First-principles data

Within DFT-LDA, O3-NaScO2 [R-3m] is found to have a calculated smallest direct gap of 4.709 eV.

Experiment gives unstrained KF (NaCl structure, Fm-3m) a band gap of 11.0 eV (approximate value). Within PBEsol+D3, B1 potassium fluoride (biaxially strained by +1% in the (001) plane) is found to have a calculated smallest direct gap of 6.162 eV.